DFT results

At the r2SCAN molecular dynamics level, the recoil ejection of O from the surface of initially bare TiN(100), then modified (N replaced by O: 5.6 per nm²) (0.71 nm² slab at 0 K, O launched at 9.549 eV along the outward normal from 0.16 Å below the top atom, 5 bonds to substrate Ti, single run) shows an O height change z(5.07 fs) − z(0) of 0.54 angstrom, an O height change z(10.37 fs) − z(0) of 1.08 angstrom, an O height change z(15.19 fs) − z(0) of 1.52 angstrom, an O height change z(21.84 fs) − z(0) of 2.05 angstrom, an O height change z(29.98 fs) − z(0) of 2.58 angstrom and an O height change z(38.12 fs) − z(0) of 3.03 angstrom.